Computed values

- InGaZnO₄ with an amorphous structure, O atom (of a hydroxyl; neighbours In at 2.05 Å (which has 6 O), In at 2.12 Å (6 O); H at 0.978 Å; 0.98 Å from the defect) at interstitial H (charge +1; as a hydroxyl; nearest metals Ga at 2.3 Å, In at 2.5 Å, Zn at 2.5 Å, In at 2.8 Å and In at 3.4 Å), broadening of 1 eV, energy axis shifted so the ZnO peak matches experiment: r²SCAN with a full core hole (remark: such values missed their lab check; a learned potential made the glass; includes a lasting rearrangement of the glass) O K-edge onset energy (σ = 0.25 Mb) 533.33 eV, O K-edge absorption centroid position in the 528–548 eV window 539.49 eV, O K-edge XAS peak position (1st of 2 peaks) 535.8 eV, E_peak (O K-edge XAS, 2nd of 2 peaks) 539.8 eV